formula  space group  case  theory  remark  result
Ga7AlAs8  F-43m  Hf on Ga's site, an ordered alloy, on the 24g site with 4 As neighbours at a mean 2.46 Å, with the pure elements as reservoirs  r²SCAN with HSE06 band edges  not checked against measurements  formation energy with Fermi level in mid gap 0.57 eV; most stable charge with Fermi level in mid gap 1 e
ordered AlSb0.125As0.875  F-43m  Si at an interstitial site, an ordered alloy, with the pure elements as reservoirs  hybrid DFT (HSE06)  a lower state may be missing; not checked against measurements  formation energy with Fermi level in mid gap 3.49 eV; most stable charge with Fermi level in mid gap 2 e; formation energy with Fermi level at valence band top (charge +2) 1.82 eV; formation energy with Fermi level at valence band top (charge 0) 4.04 eV
fluorite CeO2  -  Li atom occupying a Ce lattice site, with the pure elements as reservoirs  rev-vdW-DF2 with HSE06 band edges  not checked against measurements  formation energy with Fermi level in mid gap 9.09 eV; most stable charge with Fermi level in mid gap -3 e
stibnite Sb2S3  -  K at an interstitial site, with the pure elements as reservoirs  r²SCAN+rVV10 with HSE06 band edges  a lower state may be missing; not converged with the cell's size; not checked against measurements  formation energy with Fermi level in mid gap -1.16 eV; most stable charge with Fermi level in mid gap 1 e
GaSb  -  Bi atom occupying a Sb lattice site, with the pure elements as reservoirs  rev-vdW-DF2 with HSE06 band edges  an unsure finite-size correction; not checked against measurements  formation energy with Fermi level in mid gap 0.44 eV; most stable charge with Fermi level in mid gap 0.00 e
Y3Al5O12 garnet  -  Fe atom occupying an Al lattice site, on the 24d site with 4 O neighbours at a mean 1.77 Å, with the pure elements as reservoirs  rev-vdW-DF2 with HSE06 band edges  not checked against measurements  formation energy with Fermi level in mid gap 4.72 eV; most stable charge with Fermi level in mid gap 0.00 e
ordered Mg0.5Zn0.5Se  P-4m2  Fe atom occupying a Mg lattice site, an ordered alloy, with the pure elements as reservoirs  rev-vdW-DF2 with HSE06 band edges  not checked against measurements  formation energy with Fermi level in mid gap 2.65 eV; most stable charge with Fermi level in mid gap 0.00 e
HfZrO4  P-1  Be on Zr's site, an ordered alloy, with the pure elements as reservoirs  rev-vdW-DF2 with HSE06 band edges  not checked against measurements  formation energy with Fermi level in mid gap 5.34 eV; most stable charge with Fermi level in mid gap -2 e
Al7BN8  Cm  Re on B's site, an ordered alloy, with the pure elements as reservoirs  r²SCAN with HSE06 band edges  not checked against measurements  formation energy with Fermi level in mid gap 3.53 eV; most stable charge with Fermi level in mid gap 1 e
Zn2SnO4  P4_122  Ir atom occupying a Zn lattice site, on the 4a site with 6 O neighbours at a mean 2.13 Å, with the pure elements as reservoirs  rev-vdW-DF2 with HSE06 band edges  not checked against measurements  formation energy with Fermi level in mid gap 1.80 eV; most stable charge with Fermi level in mid gap 1 e
ordered Mg0.5Zn0.5O  Pmc2_1  In atom occupying a Zn lattice site, an ordered alloy, with the pure elements as reservoirs  hybrid DFT (HSE06)  a lower state may be missing; not checked against measurements  formation energy with Fermi level in mid gap -0.15 eV; most stable charge with Fermi level in mid gap 1 e; formation energy with Fermi level at valence band top (charge +1) -2.09 eV
ZnTe  F-43m  Pt on Zn's site, with the pure elements as reservoirs  r²SCAN+rVV10 with HSE06 band edges  not checked against measurements  formation energy with Fermi level in mid gap 1.98 eV; most stable charge with Fermi level in mid gap -1 e
anosovite-type Ta3N5  -  Se atom occupying a N lattice site, on the 8f site with 3 Ta neighbours at a mean 2.01 Å, with the pure elements as reservoirs  r²SCAN with HSE06 band edges  not checked against measurements  formation energy with Fermi level in mid gap 1.88 eV; most stable charge with Fermi level in mid gap 1 e
InSb  -  Bi atom occupying a Sb lattice site, with the pure elements as reservoirs  hybrid DFT (HSE06)  an unsure finite-size correction; not checked against measurements  formation energy with Fermi level in mid gap 0.37 eV; most stable charge with Fermi level in mid gap 0.00 e; formation energy with Fermi level at valence band top (charge 0) 0.37 eV
ordered Ga0.25Al0.75P  P-43m  Sn atom occupying a P lattice site, an ordered alloy, with the pure elements as reservoirs  r²SCAN with HSE06 band edges  not checked against measurements  formation energy with Fermi level in mid gap 3.27 eV; most stable charge with Fermi level in mid gap -1 e
zircon-type ZrSiO4  -  Mo atom occupying a Zr lattice site, with the pure elements as reservoirs  r²SCAN with HSE06 band edges  not checked against measurements  formation energy with Fermi level in mid gap 6.89 eV; most stable charge with Fermi level in mid gap 0.00 e